Calculated properties

amorphous Al2O3 film on amorphous InGa3Zn2O8, O atom (bonded to 3 Al at 1.80 to 2.06 Å; 5.1 Å from the defect's centre; 3.2 Å into the amorphous Al2O3 from the interface) at an O vacancy (charge 0; 1.2 Å into the amorphous Al2O3 from the interface) in a stack
functional: DFT-HSE06
remark: one small model of the interface; includes a wider rearrangement of the stack; atoms move off their sites
IAO partial charge on O in the ground state: -0.89 e

gaseous SnF4(NMe3), name: tetrafluoro(trimethylamine)tin
functional: binary-encounter-Bethe (BEB) theory on G0W0 levels//ωB97X-D3(BJ)
remark: not checked against measurements
total EI cross section (200 eV): 15.3 Å²
total EI cross section (500 eV): 9.61 Å²
total EI cross section (1000 eV): 5.98 Å²

Ga vacancy near the interface of SiO2 on polar GaN, 0.6 Å deep in GaN from interface 1, the Ga-polar (0001) face of GaN in contact with SiO2, coordinated by 3 N and 1 O
functional: HISS
remark: one site in one model; a nearby site is lower; a lower state of another sort isn't counted; includes a wider rearrangement of the stack; the same calculation in HSE06 missed its lab check
disproportionation energy U_eff for 2 D^q → D^(q+1) + D^(q−1), q = -2: 0.92 eV

CCCHCHO(ads) → CCCHCO(ads) + H(ads) on the Rh(100) surface
functional: RPBE//rev-vdW-DF2
energy barrier for the surface reaction from the adsorbed initial state: 0.67 eV

amorphous InGaZnO_x (In/Ga/Zn molar ratio 1/4/1), O atom (neighbours Ga at 1.81 Å (which has 4 O), Zn at 1.88 Å (4 O), Zn at 2.05 Å (4 O); 2.63 Å from the defect) at an O vacancy (charge +2; the missing O was bonded to 2 In and 1 Ga; nearest metals In at 2.3 Å, Ga at 2.7 Å, In at 2.8 Å, Ga at 3.1 Å and Ga at 3.3 Å)
functional: r2SCAN with half a core hole
remark: such values missed their lab check; a learned potential made the glass
oxygen K-edge absorption threshold shift ΔE relative to the same atom in the absence of the defect: -0.20 eV
O K-edge XAS centroid shift vs. the same atom in the defect-free structure: 0.16 eV

hydroxylated monoclinic HfO2(-111), with 2.3 terminal OH and 2.3 bridging OH per nm², band of the skeletal bend at Mo bonded to three Cl and three O (mixed with the skeletal bend at Hf bonded to Cl and six O; one mode per cell) at the reacting site after the step O-H* + MoOCl4 → O-MoOCl3* + HCl, 1.3 nm² cell
functional: DFT-PBEsol
remark: not checked against measurements; other bonds also changed, which the equation doesn't show; the product may have lower forms; rough, from few k-points
sum of the two in-plane components of the infrared intensity per cell: 10 km/mol

amorphous Ga-Zn oxide (Ga:Zn = 1:5), O atom (bonded to 1 Ga and 3 Zn at 1.89 to 2.01 Å), defect-free, quenched sample 5
functional: LAK on r2SCAN geometries
remark: such values missed their lab check; a learned potential made the glass
¹⁷O QCC (C_Q): 2.61 MHz

gas-phase proton-transfer reaction IrF6 + CH3SH → Ir(CH3S)F5 + HF
functional: r2SCAN-D4//ωB97X-D3(BJ)
remark: the same calculation in ωB97M-V missed its lab check on activation energies; one step's saddle wasn't found in DFT; strong spin-orbit coupling is left out
ΔH≠ at T = 298 K, quartet spin surface, step 2 of 2, relative to separated reactants: 54.3 kJ/mol

TaSi2 (tantalum disilicide) (space group P6_222, No. 180), C40-type structure, tensile axis [2-1-10], uniaxial stress state
functional: DFT-r2SCAN
length of the most stretched Si–Si bond at 0% tensile strain: 2.830 Å
length of the most stretched Si–Si bond at 1% tensile strain: 2.859 Å
length of the most stretched Si–Si bond at 2.5% tensile strain: 2.902 Å
length of the most stretched Si–Si bond at 5% tensile strain: 2.971 Å
length of the most stretched Si–Si bond at 7.5% tensile strain: 3.042 Å
length of the most stretched Si–Si bond at 10% tensile strain: 3.118 Å

ZnInGaO4 (IGZO) (space group R3m, No. 160), La on the Ga site
functional: DFT-HSE06
nearest-neighbour La–O distance, charge state +2: 2.22 Å
magnitude of the La displacement from its lattice site for defect charge +2: 0.36 Å

amorphous indium-zinc oxide (2:1 In:Zn), O atom (bonded to 3 In and 1 Zn; 2.45 Å from the defect) at two interstitial H from a split H2 (charge 0; as one H on metal and a hydroxyl; the metals nearest to either H are Zn at 1.8 Å, In at 2.0 Å, Zn at 2.5 Å, In at 2.6 Å and In at 2.6 Å)
functional: DFT-r2SCAN
remark: not checked against measurements; a learned potential made the glass; with the core hole its sign may differ
initial-state O 1s binding energy relative to the average for oxygen in the defect-free film: -0.44 eV
ΔEB(O 1s, initial state) with respect to the same site in the defect-free cell: -0.31 eV

m-ZrO2 (010) slab in vacuum (P21/c, 5 cation layers), unpassivated
functional: r2SCAN+rVV10
remark: not checked against measurements
diagonal component of the surface stress tensor along the 5.13 Å cell edge (tension positive): 0.36 N/m
diagonal component of the surface stress tensor perpendicular to the 5.13 Å lattice vector (tension taken as positive): 4.68 N/m
magnitude of the surface shear stress along the 5.13 Å cell edge: 0.34 N/m

amorphous In-Ga oxide (In:Ga = 1:5), In atom (neighbours O at 2.06, 2.08, 2.18, 2.18 and 2.23 Å; nearest metal Ga at 3.12 Å; 1.93 Å from the defect) at an O vacancy (charge +2; the missing O was bonded to 1 In and 2 Ga; nearest metals In at 1.9 Å, Ga at 2.0 Å, Ga at 2.6 Å, Ga at 2.7 Å and In at 3.3 Å)
functional: DFT-r2SCAN
remark: not checked against measurements; a learned potential made the glass; includes a lasting rearrangement of the glass; without the cell's charged background, about 0.2 eV higher per unit of positive charge; with the core hole its sign may differ
initial-state In 1s binding energy relative to the average for indium in the defect-free film: 0.28 eV
ΔEB(In 1s, initial state) with respect to the same site in the defect-free cell: 0.66 eV

O out-diffusion at Al-terminated Al3Ti(110), least strongly bound atom of the O adlayer (5.7 nm⁻², 4 per cell), from its lowest-energy site within 2.15 Å below the surface to its lowest-energy adsorption site, other adatoms remaining on the surface
functional: RPBE on rescaled rev-vdW-DF2 geometries
remark: not checked against measurements; a lower minimum on the inner side makes the barrier from there higher; the highest saddle may be that of a move along the surface; the saddle leads to a state with another adatom moved; not the effective barrier, as the route passes a lower minimum that would trap the atom
energy of the saddle point relative to the starting site, without zero-point energy: 0.26 eV

solution-phase equilibrium C2H8N2 + [Hg(C2H8N2)(H2O)3]²⁺ ⇌ [Hg(C2H8N2)2]²⁺ + 3 H2O (solvent: water), ligand, in any protonation state: ethylenediamine
functional: PBE0-D3(BJ)/SMD//B3LYP-D4 with no outer waters
remark: the same calculation in ωB97M-V/SMD missed its lab check; the method's mean absolute error on like measurements is 10.0 log units
decadic logarithm of the complexation constant at 25 °C: 18.9

α-cristobalite SiO2(101) with a single-silanol density of 4.9 nm⁻², band of the bend of SeH bonded to Hf (mixed with the torsion of OH bonded to Si; one mode per cell) at the reacting site after the step O-HfCl3* + H2Se → O-HfCl2(SeH)* + HCl (earlier: HfCl4 binds at O-H and loses Cl as HCl), 1.6 nm² per periodic cell
functional: r2SCAN+rVV10
remark: the product may have lower forms; less sure, as it couples to atoms that were held
weight of the assigned motion in the band: 66 %

N substituting for Si, plus added H, near the SiO2/Si(001) interface in structural model 2, in the amorphous SiO2, 0.8 Å away from interface 1
functional: TASK
remark: one site in one model; one charge is only metastable; includes a wider rearrangement of the stack; its depth differs with its charge; the same calculation in HSE06 missed its lab check
trap energy ET − EV for the 0/-1 transition, referenced to the Si valence band: 3.84 eV
trap energy ET − EV for the 0/-2 transition, referenced to the Si valence band: 2.38 eV

Ga silicate Ga-O scission by HF with H3O⁺ (aqueous, cluster model Ga(OH)2(H2O)-OSi(OH)3), with 3 extra waters treated explicitly, 1 mol L⁻¹ preassembled etchant, metal first coordinates the incoming group
functional: ωB97M-V/SMD//B3LYP-D4
remark: this method missed its lab check; includes the metal's uptake of water; the metal may hold too few waters; forms with a further bridge, which can be much lower, were left out
free energy of the product complex with respect to the isolated reactants at 25 °C: -44.9 kJ/mol

α-Al2O3 (space group R-3c), Mg on Al's site next to Zr on Al's site, charge -1, spin 1/2, about C1 symmetry, nucleus: Al with 6 O at 1.84 to 2.01 Å, 3.52 Å from the atom with the most spin
functional: DFT-HSE06
remark: the isotropic part lacks core polarization
isotropic ²⁷Al HFCC: 24.0 MHz
²⁷Al anisotropic hyperfine constant b (A∥ = a + 2b): 1.34 MHz

a shorted capacitor of wurtzite Al0.67Sc0.33N (0001) on Mo(110) and under Al(111), 8 cation planes thick, ordered alloy with zigzag chains of the rarer cation, bcc Mo and fcc Al strained to fit the film, abrupt single-domain model, polarized toward the top interface
functional: r2SCAN+rVV10
remark: not checked against measurements
polarisation perpendicular to the film for its central atomic structure at E = 0, relative to the h-BN-like layered phase: 107.0 μC/cm2
D (mid-film): 107.2 μC/cm2
out-of-plane strain ε33 at the film's midplane (reference: bulk at the same in-plane lattice): 0.2 %
mean bulk cation–anion polar displacement along the out-of-plane direction: 0.50 Å

non-crystalline In2O3, O atom (bonded to 4 In; 2.76 Å from the defect) at an O vacancy holding one H (charge +1; as H on metal; the missing O was bonded to 4 In; nearest metals In at 2.0 Å, In at 2.3 Å, In at 2.4 Å, In at 2.8 Å and In at 4.0 Å)
functional: HSE06 on r2SCAN geometries
remark: such values missed their lab check; a learned potential made the glass
¹⁷O QCC (C_Q): 5.17 MHz

unpassivated clean GaSb(110) surface, reaction Bi(CH3)3(g) → Bi(CH3)2* + CH3* (dissociative adsorption; Bi(CH3)2 goes to the Sb atom and CH3 to the Ga atom) at two bonded surface atoms (bare Ga and bare Sb), in-plane supercell area 1.58 nm²
functional: r2SCAN+rVV10
d(Bi–Sb) at the TS (bond formed): 3.45 Å
d(C–Ga) at the TS (bond formed): 2.08 Å
TS bond length of the Bi–C bond that is cleaved: 3.01 Å
lower bound on ν‡ (imaginary mode, absolute value): 89 cm^-1

gas-phase oxidative addition Ru(Me-amd)2(CO) + HI → RuH(Me-amd)2I(CO), Me-amd: N,N'-dimethylacetamidinate
functional: ωB97M-V//ωB97X-D3(BJ)
remark: this method missed its lab check on transition metals' reaction enthalpies; the path may end in a higher isomer of the product
ΔH_rxn at 298 K: -86.9 kJ/mol
ΔrG(100 °C, 1 bar): -23.3 kJ/mol
ΔrG(200 °C, 1 bar): -7.0 kJ/mol
ΔrG(300 °C, 1 bar): 9.1 kJ/mol
ΔrG(400 °C, 1 bar): 25.0 kJ/mol

amorphous gallium-zinc oxide (1:2 Ga:Zn), O atom (neighbours Ga at 1.83 Å (which has 4 O), Zn at 1.92 Å (3 O), Zn at 2.03 Å (4 O); 2.67 Å from the defect) at an O vacancy holding one H (charge -1; as H on metal; the missing O was bonded to 1 Ga and 3 Zn; nearest metals Zn at 1.3 Å, Ga at 1.7 Å, Zn at 2.0 Å, Zn at 2.1 Å and Zn at 3.2 Å)
functional: LAK on r2SCAN geometries
remark: such values missed their lab check; a learned potential made the glass; it may ionize in a larger cell; metals trap two of the electrons, and in HSE06 such forms are almost never as stable as charge +1
¹⁷O QCC (C_Q): 4.09 MHz
electric field gradient asymmetry parameter: 0.23